Calculated properties

Cr2Co [Fd-3m, No. 227] (-1.5% biaxial strain in the (111) plane) was studied in PET-MAD-S 1.6 (machine-learned potential), where its strain energy per atom equals 6.714 meV per atom and its average of the two in-plane principal stresses (tension taken as positive) equals -6.521 GPa.
Ru2RhNiAl4 [Pmm2, No. 25] (-3% uniaxial strain along [100]) was studied in r2SCAN, where its strain energy per atom equals 11.03 meV per atom and its σ (uniaxial, tension positive) equals -9.253 GPa.
Within SevenNet-l3i5+D3(BJ) (machine-learned potential), ordered In0.5Ga0.5S [R3m, No. 160] (-3% biaxial strain in the (0001) plane, other dimensions held) is found to have a strain energy per atom of 17.88 meV per atom and an average of the two in-plane principal stresses (tension taken as positive) of -4.385 GPa.
BeCu2BrCl3 [Cm, No. 8] (-0.8% biaxial strain in the (010) plane) was studied in PET-OMat-S (machine-learned potential), where its strain energy per atom equals 0.470 meV per atom and its average of the two in-plane principal stresses (tension taken as positive) equals -0.412 GPa.
Within vdW-DF2, wurtzite zinc sulfide [P63mc, No. 186] (-1% biaxial strain in the (10-10) plane) is found to have a strain energy per atom of 1.690 meV per atom and an average of the two in-plane principal stresses (tension taken as positive) of -1.178 GPa.
Within Stillinger-Weber (force field), Cd4Zn2Se2Te3S [P1, No. 1] (-1% biaxial strain in the (100) plane) is found to have a strain energy per atom of 1.978 meV per atom and an average of the two in-plane principal stresses (tension taken as positive) of -1.127 GPa.
Within PET-MAD-S 1.6 (machine-learned potential), ordered Mg0.5Zn0.5O [R3m, No. 160] (-2% biaxial strain in the (0001) plane) is found to have a strain energy per atom of 7.655 meV per atom and an average of the two in-plane principal stresses (tension taken as positive) of -5.386 GPa.
YTeH [P-6m2, No. 187] (-1.2% uniaxial strain along [0001]) was studied in SevenNet-0+D3(BJ) (machine-learned potential), where its strain energy per atom equals 1.063 meV per atom and its σ (uniaxial, tension positive) equals -1.519 GPa.
Within PET-OMat-S (machine-learned potential), ordered Cs1.5Rb0.5Te [P-4m2, No. 115] (+1.5% biaxial strain in the (001) plane) is found to have a strain energy per atom of 1.570 meV per atom and an average of the two in-plane principal stresses (tension taken as positive) of 0.278 GPa.
Within SevenNet-l3i5 (machine-learned potential), vanadium disilicide [Fddd, No. 70] (-0.5% biaxial strain in the (100) plane) is found to have a strain energy per atom of 0.590 meV per atom and an average of the two in-plane principal stresses (tension taken as positive) of -1.473 GPa.
Al3NPAs [Imm2, No. 44] (+1% uniaxial strain along [010]) was studied in vdW-DF-C09, where its strain energy per atom equals 0.705 meV per atom and its σ (uniaxial, tension positive) equals 1.285 GPa.
Within LDA, B2AsN [P-4m2, No. 115] (+1.5% biaxial strain in the (001) plane) is found to have a strain energy per atom of 5.654 meV per atom and an average of the two in-plane principal stresses (tension taken as positive) of 6.595 GPa.
Cs2PtF4Cl2 [I4/mmm, No. 139] (+2% uniaxial strain along [001]) was studied in r²SCAN+SOC, where its strain energy per atom equals 0.486 meV per atom and its σ (uniaxial, tension positive) equals 0.327 GPa.
ordered Sc0.25Al0.75N [P3m1, No. 156] (-0.5% biaxial strain in the (0001) plane) was studied in PBEsol, where its strain energy per atom equals 0.654 meV per atom and its average of the two in-plane principal stresses (tension taken as positive) equals -1.736 GPa.
Within MEAM (force field), fluorite-type PtAl2 [Fm-3m] (-1.2% uniaxial strain along [111]) is found to have a strain energy per atom of 1.917 meV per atom and a σ (uniaxial, tension positive) of -2.960 GPa.
Within PET-MAD-S 1.6 (machine-learned potential), Ta3In [P4/mmm, No. 123] (-2.4% biaxial strain in the (100) plane) is found to have a strain energy per atom of 12.21 meV per atom and an average of the two in-plane principal stresses (tension taken as positive) of -4.541 GPa.
Mn2CoAl [F-43m, No. 216] (+3% biaxial strain in the (110) plane) was studied in r²SCAN+rVV10, where its strain energy per atom equals 20.44 meV per atom and its average of the two in-plane principal stresses (tension taken as positive) equals 8.028 GPa.
CuAlGaS3Br [Cm, No. 8] (+3% shear strain between [001] and [010]) was studied in PBEsol, where its strain energy per atom equals 1.605 meV per atom and its τ_shear equals 0.814 GPa.
titanium dioxide(B) (+1.5% uniaxial strain along [001], other dimensions held) was studied in r2SCAN, where its strain energy per atom equals 2.468 meV per atom and its σ (uniaxial, tension positive) equals 4.304 GPa.
Within r²SCAN+rVV10, h-boron nitride (+0.5% uniaxial strain along [11-20]) is found to have a strain energy per atom of 0.557 meV per atom and a σ (uniaxial, tension positive) of 4.410 GPa.
Within PBEsol, In4GaP3As2 [R3m, No. 160] (+3% uniaxial strain along [11-20]) is found to have a strain energy per atom of 5.566 meV per atom and a σ (uniaxial, tension positive) of 2.323 GPa.
spinel cadmium indate (+0.5% uniaxial strain along [001]) was studied in PBEsol, where its strain energy per atom equals 0.090 meV per atom and its σ (uniaxial, tension positive) equals 0.421 GPa.
AlBN2 [P-4m2, No. 115] (-1.5% uniaxial strain along [100]) was studied in r2SCAN, where its strain energy per atom equals 3.378 meV per atom and its σ (uniaxial, tension positive) equals -8.656 GPa.
Within rigid-ion Morse (force field), strontium scandate [Ama2, No. 40] (+1% biaxial strain in the (010) plane, other dimensions held) is found to have a strain energy per atom of 1.258 meV per atom and an average of the two in-plane principal stresses (tension taken as positive) of 1.067 GPa.